Computed values

Formula, Symmetry, System, Theory, Remark, Result
TiN(111) with a complete NH monolayer at the would-be N positions, -, "Hf atom (bonded to 4 I, and to 3 N of the surface) of intact adsorbed HfI4, at a coverage of 1.08/nm²", r2SCAN on r2SCAN+rVV10 geometries, an idealized termination, "Bader atomic charge q(Hf) in the electronic ground state 2.22 e; final-state partial charge on Hf from Bader analysis, including the charge of the core hole 1.96 e; ΔN_Bader of the adsorbate (core-hole state minus ground state, overestimates charge transfer) 0.90"
monoclinic hafnium dioxide, "P2_1/c, monoclinic", "rhodium at the hafnium position, +1 charge state, S = 1, near-C1 symmetry", PBEsol on HSE06 geometries, -, total hafnium spin population 0.02 electrons; total oxygen spin population 0.98 electrons; total rhodium spin population 1.00 electrons